Calculated properties

Q: What does DFT (r2SCAN) give for an In atom (bonded to 6 O; 2.89 Å from the defect) at interstitial H (charge -1; as a hydroxyl; nearest metals In at 2.4 Å, In at 2.5 Å, In at 2.6 Å, In at 2.9 Å and In at 3.1 Å) in In-Ga-Zn oxide (amorphous, 10:1:1 metal atomic ratio) (remark: such values missed their lab check, which had only other elements; a learned potential made the glass; it may ionize in a larger cell; metals trap two of the electrons, and in HSE06 such forms are almost never as stable as charge +1)?
A: The ¹¹⁵In C_Q is 196 MHz and the asymmetry parameter η of the electric field gradient tensor is 0.88.